crystal; symmetry; method; energy of formation [eV per atom]
NiZn; Pmma; PBEsol; -0.26